{"formula": "Nb3In", "sg": "P4/mmm", "case": "Ga substituting for In, 1 in 8", "xc": "PBEsol", "ΔE_sub [eV]": -0.43}
{"formula": "ordered Ge2.5Si4.5C", "sg": "Pm", "case": "In_Si center (site 4 of 9), sublattice concentration 1/18", "xc": "LDA", "remark": "doubtful: it includes the strain energy of another functional's geometry", "ΔE_sub [eV]": 1.17}
{"formula": "Pb5Sn2Se2Te5", "sg": "Cm", "case": "Ge_Sn center (next to 3 Se and 3 Te), sublattice concentration 1/6", "xc": "PBEsol", "ΔE_sub [eV]": 0.59}
{"formula": "Sr2CaPbSe4", "sg": "P2/m", "case": "Bi_Pb center, sublattice concentration 1/4", "xc": "HSE06", "remark": "doubtful: it includes the strain energy of another functional's geometry", "ΔE_sub [eV]": 2.08}